First-principles data

PBEsol predicts that a thin film exposing the (001) face of Fe2Pd6Ag (slab thickness of about 8 Å, indexed in the ordered cell, Fe atoms nearest the surface replaced with Mn) has a density of states within about 0.2 eV of the Fermi level of 0.736 states/eV per atom, a spin polarisation near the Fermi level of 4.07 % and a largest spin moment on one atom of 4.138 μB.

HSE06 gives Sn-site Sb (site 1 of 2) in GdRu4Sn6 in I-42m (x_Sb = 16.7%) (remark: doubtful: the average over energy may be far from the value at the Fermi level itself, and can even change the other way) a density of states within about 0.4 eV of the Fermi level of 0.114 states/eV per atom.

optB88-vdW gives BiAsSe3 in R3m a formation energy of -0.2 eV/atom.

HSE06 gives Ca3Mg2Ga in Cmmm a density of states within about 0.4 eV of the Fermi level of 0.539 states/eV per atom.

r²SCAN gives Ga-site Cd in Ga2SnTe in I-42d (x_Cd = 25%) a lattice constant c of 12.51 Å, a mean distance from the doped site to its 4 nearest neighbours of 2.818 Å and a change in volume per atom of 3.412 %.

HSEsol gives InSbSSe2 in P3m1 a theoretical smallest direct gap of 0.839 eV and a hole mass (harmonic mean over directions) of 0.500 m_e.

PBE0 predicts that ordered Ba0.25Sr0.75PdTe in C2 (remark: doubtful: it includes the strain energy of another functional's geometry) has an energy of mixing from BaPdTe and SrPdTe in the I41md structure of 4.078 meV/atom.

HSE06 predicts that a neutral Sn vacancy (3-fold site) in PbSn2ZnS4 in Cm (pure-element reservoirs, 32-atom supercell) has a formation energy of 1.6 eV.

MACE-MPA-0 (machine-learned potential) predicts that the (10-10) surface of NaLuO2 in R-3m (3.8 Å film) has a surface energy of 1.3 J/m2.

LAK predicts that ZrCo3Ni3Si6 in Cmm2 (remark: doubtful: it includes the strain energy of another functional's geometry) has an energy of mixing from ZrCo6Si6 and ZrNi6Si6 in the P6/mmm structure of -5.629 meV/atom.

SOGGA11 gives a neutral Cu vacancy in Co2CuAl2 in R-3m (35-atom supercell) a density of states within about 0.4 eV of the Fermi level of 1.104 states/eV per atom, a spin polarisation near the Fermi level of -39.58 %, a net spin moment of the cell of 12.76 μB and a largest spin moment on one atom of 1.029 μB.

PBEsol predicts that Nb2Sn3 (110) in Cmce (thickness t = 11.2 Å) has a density of states within about 0.2 eV of the Fermi level of 0.557 states/eV per atom.

HSE06 gives Ba-site Lu in ordered Ba0.5Ca0.5NiSi in P4mm (1 of 4 replaced) a density of states within about 0.4 eV of the Fermi level of 0.454 states/eV per atom.

SG4 predicts that Au-site Zn (14-fold site) in Ca3ScAu4 in P4/mmm (1 of 16 replaced) (remark: doubtful) has a density of states within about 0.4 eV of the Fermi level of 0.609 states/eV per atom.

MACE-MPA-0 (machine-learned potential) predicts that HfPTe in Immm has a lowest optical phonon at the zone centre (negative if imaginary) of 63.48 cm⁻¹.

r²SCAN gives WRh2 in I41/amd a volume of 14 Å³/atom.

HSE12 predicts that CrTiZrN3 (110) in I4mm (thickness t = 4.3 Å) has a net magnetic moment of 0.5 μB/atom.

PBEsol predicts that Ta6Cu3Pd in Amm2 (remark: doubtful: it relaxed to a cell whose proportions differ from the given one's by over 8%) has a volume of 16 Å³/atom.

WC gives CoNi2Al4 (100) in C2/m (thickness t = 4.4 Å) (remark: doubtful: it includes the strain energy of another functional's geometry) a surface energy of 1.8 J/m2.

MS-PBEl predicts that a neutral Ac vacancy in MgAc2O4 in I4/mmm (pure-element reservoirs, 35-atom supercell) (remark: doubtful: it includes the strain energy of another functional's geometry) has a formation energy of 10.6 eV.

HSE06 predicts that the (110) surface of HfTiPdCu in P4mm (6.8 Å film) has a density of states within about 0.2 eV of the Fermi level of 0.487 states/eV per atom.

LDA predicts that the (110) surface of La2H5 in I41/amd (7.8 Å film) has a theoretical band gap of 0.0 eV.

vdW-DF-C09 gives NiAuZn3 in P21/m (remark: doubtful: it includes the strain energy of another functional's geometry) a formation energy of -0.2 eV/atom.

PBEsol predicts that N-site O in SrCa2ZnN in Pmmm (1 of 6 replaced) has a density of states within about 0.4 eV of the Fermi level of 0.683 states/eV per atom.